Calculated properties

Within RPBE, HfSnGeSiO8 (P-1, No. 2) is found to have a me* of 0.32 m0. Within WC, an atomically thin sheet of alpha-PtO2 (P-3m1, No. 164) (4 layers thick) is found to have a me* of 0.91 m0.